DFT (r2SCAN) run on tin silicide (Sn2Si5) (space group R3m), neutral Si vacancy defect (VSi) (site 1 of 10), 42 atoms per supercell finished: average outward displacement of the defect's nearest neighbors = -0.357 Å, maximum host-atom displacement Δr_max = 0.367 Å
DFT-PBE run on NaAgGeS3 (space group P21) (remark: doubtful) finished: directionally averaged hole effective mass (harmonic mean) = 1.335 m₀